DFT results

Mg4ZrSnO8 (space group P2/m) (+1.5% biaxial strain in the (001) plane) was studied in LAK, where its mean electron effective mass equals 0.43 electron masses. Within GGA-PBE, GaIn₄PAs₄ (space group I4mm, no. 107) (+0.75% (001) biaxial strain) is found to have a lattice constant a of 4.021 Å, a lattice constant c of 28.19 Å, a density of 6.262 g/cm³, a mean distance to the nearest neighbour of 2.739 Å, a shortest distance from As to its first shell of neighbours of 2.690 Å and a longest distance from As to its first shell of neighbours of 3.003 Å.